With LDA, we obtain for Al5Rh4Nb [P4/mmm, tetragonal] a ΔH_f of -0.9 eV per atom.
Calculations on TaNbO5 [Cm] (+4.5% shear strain between [001] and [010]) with HSE yield a computed direct band gap of 4.499 eV, an energy relative to the unstrained structure of 2.537 meV/atom and a σ_shear of 1.014 GPa.
With rVV10, we obtain for C2H6N4Se2 [P21/c, monoclinic] a hole effective mass m_h* harmonically averaged over directions of 1.286 mₑ.
With OFR2, we obtain for Pd4In3Sn2Sb [P3m1] a ΔH_f of -0.4 eV per atom.
With PET-MAD-S 1.6+D3(BJ) (machine-learned potential), we obtain for C28H24N2O4S4 [P-1, triclinic] a frequency of the lowest Γ-point optical mode (negative values denote imaginary frequencies) of 34.59 cm⁻¹.
With HSE, we obtain for Sc3Ru2Ga [P4/mmm] (+2% biaxial strain in the (001) plane) a computed energy band gap of 0.0 eV.
With GGA-PBEsol, we obtain for D022 Ni3Nb (+1% strain applied along the [001] axis) a density of electronic states g(E) within roughly 0.2 eV on either side of the Fermi level of 0.412 states/eV per atom, an avg. Fermi velocity v_F of 4.063 10⁵ m/s, an energy relative to the unstrained structure of 0.765 meV/atom and a stress along the uniaxial loading direction (positive for tension) of 2.234 GPa.
Calculations on Sc4Se3Te3 [R-3m] (+0.75% biaxial strain in the (0001) plane) with HSE06+D3 yield a lattice parameter a of 4.014 angstrom, a cell length c of 59.28 angstrom, a volumetric mass density of 4.815 g/cm³, a ⟨d_NN⟩ of 2.765 angstrom, a minimum first-shell coordination distance d_min of Sc of 2.620 angstrom and a longest Sc–X distance (X = first-shell neighbor) of 2.878 angstrom.